Calculated properties

[PBE] NaB3O5 [Cc], no spin: formation energy from the elements = -2.36 eV atom⁻¹ [lab value: Na2B6O10 (phase not stated): formation enthalpy -1101.4 kcal/mol (298 K)]
[r2SCAN] KBaTe4 [I422]: volumetric mass density = 4.88 g cm⁻³, E_coh per atom = 3.04 eV atom⁻¹, N(EF) = 0.231 per eV per atom
[r2SCAN] AlB2-type CaGa2 [P6/mmm]: B0 = 50 GPa
[LDA against the same mixture] Mg2Cu2ZnSi [Cmcm], compare: mixture: LDA energy relative to the mixture of competing phases = 6 meV per atom
[HSE06] RbTlSe2 [I4/mcm]: calculated minimum vertical gap between the valence and conduction bands = 1.96 eV
[r2SCAN+rVV10] Ba5HTe2F7 [P1]: cell volume per atom = 22.9 Å^3/atom
[r2SCAN] Os3Pt [P6_3/mmc]: B0 = 392 GPa
[r2SCAN] GdPd2Hg [Fm-3m]: shear elastic modulus = 14 GPa, Young's modulus (Y) = 41 GPa